DFT results

Formula, Space group, Functional, Remark, ΔE_mix vs. P21/c SiSSe and P21/c GeSSe [meV atom⁻¹]
monoclinic SiGeS2Se2, "P21, no. 4", N12, doubtful: it includes the strain energy of another functional's geometry, -1.83